Calculated properties

With r2SCAN meta-GGA, we obtain for Zn5S3TeSe (space group P1) a mean distance from Te to its 4 nearest neighbours of 2.601 Å.
With DFT (PBEsol), we obtain for CsLi2RhCl6 (space group R-3) a shear modulus (Hill average) of 8.49 GPa, a Young's modulus (Hill average) of 21.84 GPa, an elastic constant C11 of 37.01 GPa, an elastic constant C12 of 10.54 GPa and an elastic constant C13 of 7.84 GPa.